crystal	space group	method	result
Ni2Zr25Br48	R3m, No. 160	r2SCAN+rVV10	ρ_calc 5.59 g cm⁻³; ΔE vs. competing phases 71 meV per atom; cohesive energy 4.47 eV per atom
KBa2Au4	I-42d, No. 122	r²SCAN	shear elastic modulus 5 GPa; tensile modulus 15 GPa